{"compound": "CoAg intermetallic", "space_group": "P4/mmm", "method": "PBEsol", "remark": "doubtful: the cell and its end members may not have kept one structure", "alloy formation energy referenced to the Fm-3m phases of silver and cobalt [meV atom⁻¹]": 466.9}